gas-phase ion-pair dissociation e⁻ + TaHF2 → TaHF⁺ + F⁻ + e⁻
functional: ωB97M-V//ωB97X-D3(BJ)
remark: not checked against measurements; a ground state's spin is unsure
0 K thermochemical limit for the reaction: 11.12 eV

gas-phase dissociative electron attachment e⁻ + ZrCl3(acac) → ZrCl3⁻ + acac, acac: acetylacetonato
functional: PBE0-D3(BJ)//ωB97X-D3(BJ)
remark: not checked against measurements; a ground state's spin is unsure
0 K thermochemical limit for the reaction: 3.78 eV

CHBr2 + Cl⁻ channel of DEA to gaseous CHClBr2
functional: CCSD(T)//ωB97X-D3(BJ)
remark: not checked against measurements
0 K thermochemical limit for the reaction: -0.37 eV

the gas-phase dissociative ionization e⁻ + AlMe(SiMe3) → Al(SiMe3) + CH3⁺ + 2 e⁻
functional: PBE0-D3(BJ)//ωB97X-D3(BJ)
remark: not checked against measurements
0 K thermochemical limit for the reaction: 12.31 eV

the gas-phase dissociative electron attachment e⁻ + dmae → (CH3)2NCH2CH2 + O⁻, parent molecule: 2-dimethylaminoethoxyl radical
functional: CCSD(T)//ωB97X-D3(BJ)
remark: not checked against measurements
0 K thermochemical limit for the reaction: 2.51 eV

electron-attachment-induced NH2 loss from gas-phase AlCl(NH2)2 giving AlCl(NH2)⁻
functional: r2SCAN-D4//ωB97X-D3(BJ)
remark: not checked against measurements
0 K thermochemical limit for the reaction: 2.82 eV

dissociative electron capture by gaseous CoCl2(AsH3) to give CoCl(AsH3)⁻ and atomic chlorine
functional: r2SCAN-D4//ωB97X-D3(BJ)
remark: not checked against measurements; a ground state's spin is unsure
0 K thermochemical limit for the reaction: 2.55 eV

gas-phase EI fragmentation (CF3)2CHOH + e⁻ → [CF3CHCF3]⁺ (rearrangement ion) + OH + 2e⁻, parent molecule: hexafluoroisopropanol
functional: r2SCAN-D4//ωB97X-D3(BJ)
0 K thermochemical limit for the reaction: 13.17 eV

gas-phase ion-pair formation e⁻ + MoCp(CO)2 → MoCp(CO)⁻ + CO⁺ + e⁻
functional: ωB97M-V//ωB97X-D3(BJ)
remark: not checked against measurements; a ground state's spin is unsure
0 K thermochemical limit for the reaction: 15.39 eV

process SeBr3(g) + e⁻ → SeBr2(g) + Br⁺(g) + 2e⁻
functional: r2SCAN-D4//ωB97X-D3(BJ)
remark: not checked against measurements
0 K thermochemical limit for the reaction: 12.94 eV

electron attachment to an isolated SnH3(OH) molecule with dissociation into neutral SnH3 and the OH⁻ anion
functional: r2SCAN-D4//ωB97X-D3(BJ)
remark: not checked against measurements
0 K thermochemical limit for the reaction: 2.08 eV

gas-phase dissociative electron attachment e⁻ + PO(OMe)2 → P(OMe)2⁻ + O
functional: PBE0-D3(BJ)//ωB97X-D3(BJ)
remark: not checked against measurements
0 K thermochemical limit for the reaction: 4.84 eV

gas-phase reaction e + Sb(NH2)2 → NH2⁺ + Sb(NH2) + 2e
functional: r2SCAN-D4//ωB97X-D3(BJ)
remark: not checked against measurements; a ground state's spin is unsure
0 K thermochemical limit for the reaction: 13.57 eV

gas-phase dissociative electron attachment e⁻ + MgH(iPr) → MgH⁻ + iPr
functional: PBE0-D3(BJ)//ωB97X-D3(BJ)
remark: not checked against measurements
0 K thermochemical limit for the reaction: 1.18 eV

gas-phase dissociative electron attachment e⁻ + AlMe2(SiH3) → AlMe2 + SiH3⁻
functional: ωB97M-V//ωB97X-D3(BJ)
remark: not checked against measurements
0 K thermochemical limit for the reaction: 1.63 eV

gas-phase ion-pair formation e⁻ + GeMe2(NMe2) → GeMe(NMe2)⁺ + CH3⁻ + e⁻
functional: ωB97M-V//ωB97X-D3(BJ)
remark: not checked against measurements
0 K thermochemical limit for the reaction: 9.24 eV

electron-induced heterolytic cleavage of gas-phase B(SH) into the B cation and the SH anion
functional: PBE0-D3(BJ)//ωB97X-D3(BJ)
remark: not checked against measurements
0 K thermochemical limit for the reaction: 10.57 eV

the gas-phase ion-pair formation e⁻ + TaS → Ta⁺ + S⁻ + e⁻
functional: PBE0-D3(BJ)//ωB97X-D3(BJ)
remark: not checked against measurements; a ground state's spin is unsure; an atom's spin-orbit lowering may be too small
0 K thermochemical limit for the reaction: 10.76 eV

dissociative electron capture by gaseous SeCl3 to give SeCl2⁻ and atomic chlorine
functional: r2SCAN-D4//ωB97X-D3(BJ)
remark: not checked against measurements
0 K thermochemical limit for the reaction: -1.12 eV

gas-phase dissociative ionization e⁻ + AlH2(SMe) → AlH(SMe)⁺ + H + 2 e⁻
functional: PBE0-D3(BJ)//ωB97X-D3(BJ)
remark: not checked against measurements
0 K thermochemical limit for the reaction: 10.35 eV

CF2CH2OH + F⁻ channel of DEA to gaseous CF3CH2OH, parent molecule: 2,2,2-trifluoroethanol
functional: PBE0-D3(BJ)//ωB97X-D3(BJ)
remark: not checked against measurements
0 K thermochemical limit for the reaction: 2.04 eV

the gas-phase ion-pair formation e⁻ + SiMe2F(NHSiMe3) → SiMe2(NHSiMe3)⁺ + F⁻ + e⁻
functional: ωB97M-V//ωB97X-D3(BJ)
remark: not checked against measurements
0 K thermochemical limit for the reaction: 8.96 eV

gas-phase ion-pair formation e⁻ + EtCHO → CH3CHCHO⁺ + H⁻ + e⁻, parent molecule: propanal
functional: ωB97M-V//ωB97X-D3(BJ)
remark: not checked against measurements
0 K thermochemical limit for the reaction: 11.68 eV

gas-phase ion-pair formation e⁻ + LaCl2(NEtMe) → LaCl(NEtMe)⁺ + Cl⁻ + e⁻
functional: B2GP-PLYP-D3(BJ)//ωB97X-D3(BJ)
remark: not checked against measurements
0 K thermochemical limit for the reaction: 6.96 eV

dissociative electron ionisation of an isolated Os(OH)4 molecule into Os(OH)3⁺, neutral OH and 2 outgoing electrons
functional: CCSD(T)//ωB97X-D3(BJ)
remark: not checked against measurements; a ground state's spin is unsure
0 K thermochemical limit for the reaction: 11.11 eV

electron-attachment-induced OCH2CF3 loss from gas-phase AlCl2(OCH2CF3) giving AlCl2⁻
functional: ωB97M-V//ωB97X-D3(BJ)
remark: not checked against measurements
0 K thermochemical limit for the reaction: 2.66 eV

dissociative electron capture by gaseous WH2Cl2 to give WH2Cl⁻ and atomic chlorine
functional: CCSD(T)//ωB97X-D3(BJ)
remark: not checked against measurements
0 K thermochemical limit for the reaction: 2.80 eV

the gas-phase dissociative electron attachment e⁻ + ZrCl3(NSi2H6) → ZrCl3⁻ + NSi2H6
functional: B2GP-PLYP-D3(BJ)//ωB97X-D3(BJ)
remark: not checked against measurements; a ground state's spin is unsure; spin-contaminated
0 K thermochemical limit for the reaction: 3.57 eV

dissociative electron capture by gaseous TaH2F2 to give TaH2F⁻ and atomic fluorine
functional: ωB97M-V//ωB97X-D3(BJ)
remark: not checked against measurements; a ground state's spin is unsure
0 K thermochemical limit for the reaction: 6.03 eV

gas-phase dissociative ionization e⁻ + CuCl(py) → CuCl⁺ + pyridine + 2 e⁻, py: pyridine
functional: ωB97M-V//ωB97X-D3(BJ)
remark: not checked against measurements
0 K thermochemical limit for the reaction: 11.89 eV

dissociative electron capture by gaseous IrF6 to give IrF5⁻ and atomic fluorine
functional: B2GP-PLYP-D3(BJ)//ωB97X-D3(BJ)
remark: not checked against measurements; includes a large, rough spin-orbit shift
0 K thermochemical limit for the reaction: -1.83 eV

gas-phase ion-pair formation e⁻ + GeMe3(OMe) → GeMe3⁺ + OCH3⁻ + e⁻
functional: B2GP-PLYP-D3(BJ)//ωB97X-D3(BJ)
remark: not checked against measurements
0 K thermochemical limit for the reaction: 8.81 eV